Relaxed structures from a DFT study of interstitial H near the interface of SiO2 on the polar faces of GaN

They can include metastable forms and reference structures, such as a clean host or a free molecule. Learned potentials proposed many of the starting structures, and made any amorphous part.

A periodic cell (Ga79H7N75O73Si33, charge -1), relaxed in HSE06:
267
Lattice="11.4786 0 0 -0.4415 11.4701 0 0.483 -0.349 25.1699" pbc="T T T"
N 2.307 8.853 0.446
N 8.462 7.21 0.515
N 4.602 11.12 0.618
N 9.388 4.186 0.706
N 6.254 4.882 0.748
N 3.231 5.735 0.722
N 0.124 6.481 0.73
N 5.415 8.018 0.698
N 10.716 9.568 0.835
N 1.898 0.462 0.863
N 10.321 1.191 0.915
N 7.207 1.927 0.904
N 1.019 3.47 0.86
N 7.726 10.358 0.858
N 4.122 2.722 0.971
Ga 4.079 9.354 1.231
Ga 8.021 5.436 1.272
Ga 1.888 7.066 1.273
Ga 10.261 7.74 1.264
Ga 7.204 8.552 1.338
Ga 1.036 10.091 1.333
Ga 6.765 0.118 1.403
Ga 3.728 0.886 1.368
Ga 8.986 2.435 1.448
Ga 2.775 3.995 1.443
Ga 11.13 4.74 1.375
Ga 5.007 6.206 1.377
Ga 0.571 1.705 1.511
Ga 5.891 3.188 1.533
Ga 9.462 10.892 1.505
N 1.913 7.051 3.248
N 10.262 7.779 3.246
N 4.105 9.32 3.225
N 3.694 0.889 3.339
N 11.159 4.724 3.326
N 8.074 5.496 3.257
N 5.003 6.257 3.313
N 7.204 8.538 3.285
N 1.035 10.071 3.288
N 6.768 0.122 3.356
N 0.597 1.677 3.425
N 8.968 2.437 3.392
N 5.889 3.189 3.44
N 2.784 3.977 3.371
N 9.431 10.847 3.422
Ga 3.231 5.774 3.947
Ga 0.134 6.527 3.906
Ga 8.521 7.261 3.945
Ga 5.428 8.051 3.932
Ga 2.363 8.818 3.941
Ga 1.927 0.378 3.978
Ga 10.303 1.17 4.037
Ga 7.211 1.901 4.027
Ga 4.105 2.678 4.009
Ga 1.016 3.473 4.003
Ga 9.388 4.237 3.975
Ga 6.332 4.996 3.986
Ga 10.754 9.543 3.96
Ga 7.652 10.316 3.987
Ga 4.561 11.08 3.973
N 1.92 0.379 5.923
N 4.113 2.684 5.949
N 1.023 3.459 5.926
N 9.39 4.233 5.918
N 6.329 4.994 5.925
N 3.251 5.767 5.883
N 0.147 6.528 5.866
N 8.527 7.271 5.9
N 5.447 8.048 5.896
N 2.372 8.828 5.895
N 10.765 9.557 5.904
N 7.659 10.319 5.934
N 4.573 11.085 5.927
N 10.311 1.157 5.971
N 7.208 1.909 5.957
Ga 2.787 3.991 6.538
Ga 11.17 4.738 6.518
Ga 1.926 7.036 6.506
Ga 10.291 7.791 6.547
Ga 6.781 0.124 6.587
Ga 3.679 0.886 6.567
Ga 0.615 1.666 6.58
Ga 8.975 2.437 6.573
Ga 5.893 3.208 6.572
Ga 8.077 5.503 6.599
Ga 5.01 6.265 6.567
Ga 7.213 8.541 6.579
Ga 4.135 9.31 6.583
Ga 1.034 10.079 6.586
Ga 9.436 10.821 6.57
N 11.169 4.731 8.44
N 1.952 7.041 8.427
N 6.798 0.13 8.534
N 3.687 0.889 8.508
N 0.641 1.665 8.521
N 8.976 2.426 8.499
N 5.898 3.211 8.514
N 2.781 4.008 8.458
N 5.027 6.256 8.517
N 10.286 7.797 8.492
N 7.225 8.542 8.534
N 1.035 10.086 8.548
N 9.455 10.808 8.507
N 8.063 5.497 8.553
N 4.154 9.312 8.552
Ga 0.181 6.522 9.011
Ga 10.326 1.144 9.104
Ga 4.093 2.719 9.059
Ga 1.026 3.486 9.126
Ga 9.418 4.213 9.125
Ga 2.354 8.793 9.142
Ga 1.944 0.39 9.235
Ga 7.215 1.928 9.172
Ga 3.251 5.769 9.157
Ga 8.541 7.27 9.207
Ga 5.484 8.008 9.196
Ga 10.76 9.548 9.233
Ga 7.699 10.326 9.191
Ga 4.59 11.128 9.156
Ga 6.299 4.973 9.251
N 4.044 2.748 10.937
N 0.24 6.535 10.878
N 10.344 1.132 10.986
N 9.412 4.205 11.042
N 7.191 1.928 11.123
N 0.993 3.526 11.059
N 3.272 5.783 11.067
N 2.393 8.803 11.086
N 7.741 10.328 11.115
N 4.595 11.135 11.15
N 1.989 0.397 11.244
N 8.537 7.249 11.185
N 5.489 8.018 11.189
N 10.792 9.486 11.236
N 6.253 4.942 11.264
Ga 4.154 9.323 11.453
Ga 11.156 4.836 11.605
Ga 3.78 1.037 11.739
Ga 0.592 1.726 11.689
Ga 9.014 2.409 11.679
Ga 5.769 3.094 11.727
Ga 2.764 4.018 11.743
Ga 10.373 7.608 11.67
Ga 6.861 0.131 11.787
Ga 8.071 5.419 11.777
Ga 1.927 6.996 11.769
Ga 9.503 10.87 11.811
Ga 7.261 8.585 11.861
Ga 1.091 10.043 11.886
Ga 4.935 6.256 11.964
O 10.67 5.968 13.096
O 4.874 2.003 13.204
H 2.779 3.968 13.27
H 1.736 6.872 13.28
O 9.173 2.179 13.446
O 6.867 -0.115 13.549
O 0.361 1.857 13.458
O 8.226 5.225 13.56
O 1.323 9.623 13.631
O 9.793 11.225 13.577
O 7.147 8.79 13.656
O 4.724 6.366 13.79
Si 10.416 1.309 14.026
Si 9.623 5.532 14.279
Si 6.93 10.158 14.508
Si 4.89 2.37 14.81
O 6.012 3.553 14.924
Si 2.225 9.427 14.93
O 3.102 8.065 14.955
O 3.28 10.67 14.961
Si 3.863 6.645 15.128
O 10.122 4.3 15.169
H 8.155 10.519 15.209
O 3.442 2.895 15.297
O 2.747 5.459 15.329
O 9.539 6.831 15.259
O 10.495 1.673 15.621
O 5.743 10.036 15.637
O 5.298 1.116 15.732
O 0.931 3.51 15.904
Si 2.458 3.996 15.962
O 7.314 5.756 16.028
Si 4.512 11.016 15.959
Si 10.844 3.187 16.088
Si 6.73 4.237 16.205
O 1.364 9.465 16.284
Si 8.454 6.857 16.441
O 4.713 6.718 16.556
O 8.054 8.406 16.729
O 7.846 3.231 16.775
O 10.356 9.8 16.874
O 5.586 4.394 17.345
O 2.746 4.084 17.531
Si 0.356 9.534 17.506
Si 8.881 9.572 17.502
O 4.053 10.78 17.493
O 10.28 3.3 17.627
O 7.966 10.892 17.704
Si 5.222 5.887 17.873
O 9.065 6.352 17.858
Si 8.737 3.137 18.128
O 0.42 8.125 18.327
O 0.792 10.746 18.515
O 6.559 6.397 18.69
O 8.46 1.746 18.888
Si 2.732 4.829 18.936
Si 4.756 -0.211 19.01
Si 7.892 0.245 19.014
O 4.049 5.781 18.984
O 9.262 9.138 19.025
O 6.303 0.202 19.145
Si 8.08 5.91 19.07
O 8.256 4.3 19.166
O 1.422 5.757 19.157
O 3.907 1.144 19.281
Si 0.931 7.238 19.579
Si 1.091 -0.196 20.047
O 2.797 3.618 19.99
O 3.908 10.03 20.008
O 2.211 7.974 20.233
O 1.579 1.328 20.307
Si 3.043 2.06 20.302
Si 9.338 10.057 20.357
O 8.033 11.001 20.358
O 8.559 6.586 20.451
O 10.583 11.082 20.457
O 11.192 7.057 20.655
Si 2.773 9.32 20.928
O 1.542 10.363 21.035
Si 9.731 7.321 21.287
O 9.456 8.908 21.474
O 3.9 2.149 21.671
O 5.349 0.037 22.346
O 3.197 8.899 22.445
Si 4.812 1.469 22.799
O 9.627 6.735 22.82
O 5.709 8.962 23.424
O 4.934 4.499 23.498
O 11.059 4.598 23.549
O 1.112 7.645 23.544
O 9.802 2.229 23.623
O 6.02 2.251 23.552
O 8.365 4.396 23.644
O 2.338 5.046 23.571
O 6.968 6.566 23.669
O 7.791 -0.251 23.824
O 1.129 1.175 23.753
O 4.271 6.921 23.821
O 8.309 8.636 23.843
Si 2.289 8.69 23.79
O 9.91 10.647 23.843
Ga 5.603 10.704 23.791
Ga 0.77 5.89 23.942
O 1.665 10.197 23.885
O 3.704 1.028 23.965
Ga 6.603 4.001 23.966
Si 8.521 7.052 23.95
Ga 10.863 0.886 24.114
Si 9.798 3.765 24.054
Si 3.785 5.389 24.099
Si 5.734 7.563 24.102
Si 2.322 0.271 24.278
Si 8.447 10.166 24.263
H 1.509 3.064 25.009
H 11.146 9.34 24.99
H 7.666 1.539 25.051
H 4.686 2.384 25.127

A periodic cell (Ga158H13N150O146Si66, charge +1), relaxed in HSE06:
533
Lattice="11.0371 11.4701 0 -11.9201 11.4701 0 0.483 -0.349 25.1699" pbc="T T T"
N -9.178 8.862 0.445
N -3.02 7.221 0.518
N 2.299 8.861 0.451
N -3.467 18.689 0.52
N -6.887 11.128 0.613
N 4.592 11.127 0.617
N -2.099 4.199 0.71
N 3.219 5.746 0.729
N 0.116 6.494 0.735
N -6.068 8.028 0.696
N 5.407 8.025 0.702
N -2.543 15.668 0.711
N 2.781 17.217 0.722
N -0.326 17.963 0.727
N -0.769 9.58 0.84
N -5.678 16.365 0.754
N 5.806 16.365 0.75
N -1.214 21.047 0.832
N -1.169 1.202 0.915
N 1.006 3.483 0.863
N -3.76 10.367 0.858
N 7.718 10.361 0.853
N -10.034 11.942 0.859
N 1.449 11.945 0.858
N -1.609 12.674 0.918
N -4.727 13.411 0.907
N 6.754 13.408 0.906
N 0.567 14.954 0.857
N -7.814 14.206 0.975
N 3.668 14.205 0.972
Ga -7.409 9.364 1.221
Ga 4.071 9.362 1.227
Ga -3.467 5.448 1.27
Ga 1.878 7.075 1.276
Ga -1.225 7.752 1.265
Ga -4.282 8.562 1.332
Ga 7.195 8.559 1.334
Ga -10.454 10.101 1.322
Ga 1.028 10.104 1.328
Ga -3.912 16.917 1.27
Ga 1.436 18.546 1.266
Ga -1.669 19.22 1.258
Ga -2.504 2.447 1.442
Ga 2.76 4.009 1.446
Ga -0.359 4.753 1.375
Ga 4.993 6.215 1.381
Ga -5.166 11.6 1.39
Ga 6.316 11.596 1.39
Ga -8.204 12.367 1.356
Ga 3.278 12.368 1.359
Ga -2.948 13.918 1.442
Ga 2.321 15.48 1.439
Ga -0.801 16.223 1.368
Ga 4.555 17.687 1.372
Ga 0.56 1.717 1.504
Ga -2.025 10.905 1.502
Ga 9.451 10.902 1.496
Ga 0.121 13.19 1.502
Ga -6.045 14.671 1.532
Ga 5.437 14.67 1.527
N -7.39 9.334 3.221
N 4.088 9.331 3.228
N 1.455 18.533 3.249
N -1.674 19.261 3.247
N -0.334 4.741 3.331
N -3.419 5.514 3.262
N -6.492 6.273 3.312
N 4.98 6.271 3.322
N 1.894 7.061 3.259
N -1.229 7.793 3.255
N 7.185 8.55 3.286
N -4.289 8.551 3.285
N -10.461 10.084 3.283
N 1.021 10.086 3.292
N -5.172 11.608 3.35
N -8.245 12.376 3.336
N 3.238 12.376 3.338
N -0.778 16.21 3.326
N -3.867 16.981 3.26
N 0.58 1.693 3.424
N -2.529 2.455 3.394
N 2.763 3.994 3.379
N -2.062 10.863 3.426
N 9.414 10.859 3.42
N 6.309 11.605 3.35
N 0.141 13.166 3.422
N -2.972 13.925 3.393
N -6.055 14.677 3.444
N 5.428 14.678 3.44
N 2.324 15.465 3.372
Ga 0.118 6.539 3.91
Ga -2.972 7.278 3.94
Ga -6.068 8.066 3.918
Ga 5.41 8.063 3.927
Ga -9.133 8.831 3.927
Ga 2.348 8.827 3.934
Ga 2.774 17.26 3.941
Ga -0.324 18.011 3.899
Ga -3.417 18.745 3.938
Ga -1.181 21.025 3.945
Ga -1.193 1.183 4.021
Ga 0.996 3.488 4.002
Ga -2.105 4.255 3.966
Ga -5.164 5.014 3.976
Ga 3.211 5.787 3.956
Ga -0.739 9.557 3.951
Ga -3.847 10.333 3.966
Ga 7.633 10.328 3.971
Ga -6.938 11.095 3.958
Ga 4.544 11.092 3.96
Ga -10.011 11.86 3.961
Ga 1.47 11.867 3.961
Ga -1.633 12.662 4.02
Ga -4.732 13.388 4.01
Ga 6.749 13.385 4.008
Ga -7.839 14.164 4.003
Ga 3.644 14.167 3.997
Ga 0.557 14.963 3.995
Ga -2.551 15.728 3.963
Ga -5.609 16.483 3.983
N 0.995 3.475 5.934
N -2.104 4.258 5.92
N -5.171 5.018 5.925
N 3.221 5.781 5.905
N 0.124 6.538 5.888
N -2.97 7.294 5.91
N -6.053 8.066 5.891
N 5.423 8.061 5.901
N -9.128 8.842 5.889
N 2.352 8.834 5.899
N -0.733 9.573 5.911
N -3.846 10.342 5.922
N 7.634 10.332 5.927
N -6.934 11.103 5.923
N 4.547 11.1 5.926
N -10.026 11.861 5.914
N 1.458 11.874 5.916
N -4.744 13.402 5.947
N 6.735 13.398 5.946
N 3.645 14.18 5.947
N 0.558 14.952 5.93
N -2.553 15.73 5.915
N -5.62 16.487 5.932
N 2.792 17.254 5.888
N -0.314 18.011 5.872
N -3.418 18.758 5.902
N -1.174 21.039 5.898
N 9.843 12.643 5.968
N -1.631 12.657 5.968
N -7.842 14.177 5.952
Ga -0.328 4.747 6.534
Ga 1.898 7.049 6.521
Ga -1.205 7.804 6.543
Ga 1.026 10.099 6.548
Ga -2.071 10.848 6.527
Ga 9.414 10.829 6.539
Ga -8.272 12.376 6.547
Ga 3.219 12.381 6.541
Ga -2.981 13.94 6.538
Ga 8.501 13.932 6.532
Ga 5.425 14.702 6.549
Ga 2.319 15.485 6.534
Ga -0.777 16.224 6.516
Ga 1.465 18.524 6.495
Ga -1.653 19.274 6.53
Ga 0.593 1.679 6.555
Ga 2.752 4.007 6.551
Ga -3.423 5.52 6.582
Ga -6.49 6.289 6.562
Ga 4.979 6.283 6.574
Ga -4.295 8.568 6.555
Ga 7.186 8.557 6.568
Ga -7.368 9.325 6.565
Ga 4.113 9.321 6.572
Ga -5.168 11.617 6.561
Ga 6.317 11.61 6.563
Ga 0.154 13.162 6.558
Ga -6.062 14.701 6.553
Ga -3.871 16.993 6.592
Ga 0.573 21.562 6.565
N 1.489 18.528 8.425
N 0.607 1.666 8.51
N 2.724 4.023 8.489
N -0.329 4.731 8.484
N -6.475 6.289 8.529
N 4.979 6.281 8.54
N 1.905 7.054 8.463
N -1.211 7.82 8.522
N -4.286 8.581 8.523
N 7.192 8.563 8.536
N -7.352 9.327 8.542
N 1.038 10.119 8.52
N 9.433 10.817 8.489
N -2.056 10.854 8.478
N -5.157 11.626 8.517
N 6.329 11.62 8.522
N -8.28 12.383 8.497
N 3.22 12.392 8.495
N 0.173 13.162 8.529
N -2.997 13.939 8.471
N 8.488 13.933 8.461
N -6.073 14.71 8.502
N 5.42 14.714 8.501
N 2.3 15.503 8.473
N -0.786 16.212 8.46
N -1.663 19.28 8.485
N 0.574 21.567 8.543
N -3.437 5.519 8.552
N 4.124 9.323 8.552
N -3.892 16.988 8.559
Ga 0.152 6.516 9.046
Ga 9.83 12.646 9.006
Ga -1.651 12.673 9.022
Ga 3.624 14.219 9.045
Ga -0.283 18.013 8.991
Ga -2.095 4.225 9.122
Ga 2.33 8.81 9.139
Ga -0.72 9.619 9.127
Ga -6.934 11.148 9.109
Ga 4.554 11.142 9.112
Ga -4.756 13.432 9.132
Ga 6.736 13.427 9.126
Ga -7.868 14.208 9.052
Ga 0.553 14.983 9.126
Ga -2.549 15.705 9.128
Ga 1.892 20.277 9.133
Ga 0.988 3.454 9.161
Ga 3.208 5.78 9.184
Ga -2.994 7.299 9.155
Ga -6.02 8.046 9.196
Ga 5.458 8.03 9.205
Ga 7.675 10.346 9.159
Ga -3.811 10.364 9.157
Ga -10.01 11.867 9.213
Ga 1.492 11.883 9.185
Ga -5.661 16.465 9.24
Ga 5.833 16.47 9.232
Ga 2.785 17.265 9.158
Ga -3.411 18.762 9.194
Ga -1.174 21.022 9.195
N -1.648 12.694 10.923
N 9.796 12.653 10.886
N -7.928 14.24 10.935
N 3.572 14.255 10.931
N -0.218 18.019 10.859
N 0.146 6.528 10.966
N 0.923 3.407 11.15
N -2.107 4.208 11.054
N 3.192 5.785 11.11
N -9.101 8.811 11.084
N 2.355 8.822 11.09
N -0.666 9.594 11.139
N -3.741 10.391 11.101
N 7.74 10.372 11.107
N -6.946 11.169 11.083
N 4.536 11.16 11.095
N -4.788 13.439 11.084
N 6.702 13.432 11.083
N 0.494 14.981 11.139
N -2.559 15.685 11.07
N 2.811 17.263 11.08
N -2.982 7.305 11.168
N -5.991 8.075 11.223
N 5.471 8.055 11.229
N -3.416 18.746 11.174
N -1.133 20.963 11.23
N -9.984 11.868 11.279
N 1.514 11.912 11.274
N -5.716 16.438 11.257
N 5.81 16.45 11.261
Ga -1.169 7.789 11.372
Ga -7.351 9.365 11.456
Ga 4.12 9.35 11.455
Ga 0.078 13.153 11.499
Ga -0.346 4.773 11.636
Ga -0.817 16.347 11.585
Ga 0.45 1.57 11.663
Ga -3.415 5.462 11.742
Ga -1.962 10.941 11.687
Ga 9.54 10.906 11.668
Ga -5.13 11.646 11.697
Ga 6.359 11.63 11.684
Ga -8.174 12.528 11.724
Ga 3.337 12.546 11.723
Ga -2.993 13.901 11.691
Ga 8.499 13.885 11.662
Ga -6.205 14.597 11.717
Ga 5.303 14.607 11.705
Ga -1.578 19.083 11.661
Ga 2.711 3.996 11.774
Ga 1.872 7.025 11.814
Ga 2.306 15.507 11.761
Ga -3.907 16.928 11.767
Ga 1.461 18.483 11.768
Ga 7.263 8.625 11.873
Ga -4.227 8.662 11.892
Ga 1.095 10.078 11.911
Ga 4.487 17.76 11.947
Ga 0.646 21.501 11.915
Ga 4.891 6.271 11.969
O -1.302 17.524 13.048
O 10.52 11.779 13.173
O -7.077 13.506 13.195
O 4.453 13.525 13.187
H 2.702 3.925 13.302
H 1.658 6.993 13.325
O -1.169 11.515 13.274
H 2.277 15.402 13.288
H 1.258 18.366 13.28
O -0.437 5.329 13.387
O -5.363 11.236 13.413
O 6.199 11.333 13.429
O -3.031 13.381 13.423
O 8.617 13.545 13.45
O -3.118 5.3 13.526
O -3.733 16.737 13.552
O -4.06 8.955 13.69
O 7.389 8.959 13.662
O 1.453 9.737 13.655
O 0.965 21.149 13.658
O 4.734 6.356 13.797
O 4.362 17.825 13.777
Si -2.314 17.02 14.233
Si -1.733 5.213 14.273
Si -2.191 12.306 14.281
Si 9.414 12.391 14.251
Si -4.499 10.343 14.426
Si 7.062 10.374 14.382
O 8.479 11.146 14.715
Si -7.036 13.866 14.803
Si 4.528 13.86 14.796
Si -9.158 9.437 14.944
Si 2.364 9.461 14.942
O -3.168 11.165 14.911
O 5.7 15.005 14.902
O -5.94 15.078 14.891
O -1.747 15.68 14.911
O 2.73 19.528 14.916
O 3.107 8.029 14.963
O -8.052 10.633 14.974
O 3.538 10.585 14.955
Si 3.881 6.62 15.142
Si 3.49 18.117 15.105
O 2.751 5.443 15.332
O -1.763 6.692 15.281
H -0.994 7.275 15.321
O -8.504 14.338 15.304
O 3.093 14.397 15.294
O 2.367 16.942 15.307
O -2.326 18.242 15.29
O -1.602 4.126 15.412
O -1.335 13.1 15.409
O -0.865 1.581 15.519
O -5.513 10.164 15.691
O 6.101 10.236 15.693
O -6.571 12.629 15.723
O 4.939 12.626 15.734
O 0.548 14.919 15.675
O 0.885 3.507 15.796
Si 2.432 3.983 15.95
Si -1.027 14.618 15.89
Si 2.05 15.472 15.907
O -3.997 5.686 15.989
Si -6.846 11.047 15.976
Si 4.721 11.037 15.974
O -4.597 17.268 16.029
Si -0.625 3.055 16.136
Si 6.378 15.645 16.222
Si -5.184 15.74 16.166
O 1.485 9.548 16.285
O 1.023 20.929 16.299
Si -3.439 18.357 16.444
O -6.659 6.73 16.509
Si -2.973 6.812 16.508
O 4.738 6.702 16.557
O -3.249 8.388 16.637
O 8.15 8.464 16.673
O -4.038 14.726 16.664
O -1.01 9.761 16.822
O 7.422 14.616 16.877
O -1.468 21.282 16.887
O -6.31 15.848 17.328
O 5.194 15.869 17.295
O -1.591 14.755 17.421
O 2.645 4.056 17.524
Si -2.48 9.575 17.487
Si 0.469 9.556 17.509
Si 8.978 9.581 17.521
O -7.326 10.784 17.494
O 4.217 10.751 17.481
O 2.209 15.557 17.488
Si 0.008 21 17.523
O -1.137 3.085 17.686
O -3.441 10.849 17.669
O 8.084 10.916 17.746
Si 4.834 17.358 17.834
Si 5.248 5.866 17.878
O -2.318 6.339 17.889
O -2.839 17.869 17.861
Si -3.118 14.607 18.001
Si -2.69 3.057 18.214
O 0.516 8.122 18.284
O 0.051 19.595 18.346
O -10.597 10.753 18.513
O 0.845 10.768 18.519
O -4.831 6.373 18.622
O 6.584 6.354 18.707
O -3.369 13.202 18.744
Si 2.724 4.811 18.93
O 4.045 5.753 18.948
Si 2.317 16.291 18.901
O 3.643 17.24 18.907
O -2.103 9.148 19.003
O 9.33 9.1 19.029
Si 4.392 11.22 19.021
Si -7.094 11.259 19.023
Si -3.958 11.718 18.958
O 8.047 13.187 19.027
Si -3.333 5.888 19.1
O -5.543 11.69 19.119
Si 7.519 11.666 19.086
O -3.573 15.749 19.068
Si -3.798 17.359 19.064
O -3.117 4.29 19.192
O 1.426 5.752 19.166
O 5.933 11.624 19.197
O 1.032 17.225 19.177
O -7.957 12.603 19.295
O 3.525 12.569 19.264
Si 0.968 7.245 19.581
Si 0.546 18.705 19.608
O 2.458 15.071 19.926
O 2.829 3.606 19.976
O -7.497 10.018 20.009
O 3.957 9.986 19.994
Si -10.768 11.27 20.048
Si 0.714 11.293 20.059
O 2.241 7.97 20.245
O 1.617 1.33 20.298
Si -2.074 10.075 20.347
O -3.371 11.025 20.305
O 1.2 12.816 20.293
Si -8.837 13.523 20.306
Si 2.678 13.519 20.277
O 1.828 19.444 20.254
Si 9.413 10.007 20.375
O 8.093 10.926 20.41
O 10.645 11.047 20.443
O -2.899 6.606 20.46
O -0.83 11.093 20.464
O -3.309 17.997 20.457
O -0.277 7.093 20.626
O -0.678 18.491 20.668
Si -8.642 9.324 20.94
Si 2.82 9.311 20.94
O -9.864 10.375 21.035
O 1.607 10.375 21.032
Si -1.722 7.343 21.301
Si -2.142 18.741 21.302
O -2.009 8.928 21.464
O -2.393 20.33 21.483
O 3.519 13.632 21.646
O -7.996 13.637 21.676
O -6.569 11.515 22.345
O 4.901 11.503 22.353
O -8.25 8.914 22.466
O 3.219 8.895 22.459
O -1.835 6.752 22.823
Si -7.1 12.947 22.811
Si 4.388 12.945 22.804
O -2.278 18.179 22.838
O -5.752 8.966 23.418
O 5.722 8.961 23.424
O 4.926 4.498 23.508
O 1.112 7.655 23.54
O 4.489 15.965 23.504
O 0.679 19.118 23.532
O -1.688 2.242 23.627
O -3.114 4.42 23.646
O -0.422 4.609 23.553
O 2.332 5.053 23.575
O -5.895 13.724 23.57
O -2.135 13.704 23.631
O 5.595 13.721 23.561
O -0.853 16.057 23.558
O 1.895 16.521 23.568
O -4.504 6.574 23.665
O 6.97 6.569 23.671
O 0.679 12.651 23.748
O -3.559 15.877 23.651
O 1.121 1.185 23.75
O 4.269 6.924 23.826
O -3.158 8.643 23.839
O 8.326 8.638 23.829
Si 2.292 8.696 23.795
Ga -5.875 10.706 23.786
O -1.569 10.655 23.846
Ga 5.603 10.7 23.792
O 9.906 10.658 23.839
O -4.131 11.226 23.824
O 7.345 11.223 23.826
O 3.836 18.393 23.817
Si 1.848 20.17 23.79
Ga 0.769 5.901 23.946
O -9.823 10.203 23.882
O 1.675 10.207 23.88
Ga 0.327 17.366 23.936
Si -2.953 7.058 23.951
O -8.22 12.502 23.964
O 3.254 12.525 23.953
Ga -5.32 15.48 23.97
Ga 6.163 15.479 23.966
Si -3.397 18.522 23.951
Ga -0.624 0.898 24.11
Si -1.685 3.779 24.057
Si 3.779 5.394 24.103
Si -5.741 7.568 24.097
Si 5.734 7.563 24.104
Ga -1.065 12.366 24.113
Si -2.128 15.242 24.057
Si 3.342 16.864 24.096
Si -3.033 10.174 24.261
Si 8.445 10.168 24.255
Si -9.606 11.749 24.272
Si 1.879 11.755 24.27
H 1.5 3.08 25.011
H -0.342 9.351 24.995
H 1.058 14.553 25.006
H -0.786 20.819 24.988
H -4.272 13.028 25.053
H 7.211 13.023 25.052
H -7.252 13.877 25.13
H 4.226 13.872 25.127
